Computed values

Q: What does PET-MAD-S 1.6 (machine-learned potential) give for Ag2HgSiSe4 (space group #121) ([110], [001] shear strain component = +6.75%)?
A: The ΔE vs. the undeformed cell is 6.857 meV atom⁻¹ and the shear stress τ is 1.181 GPa.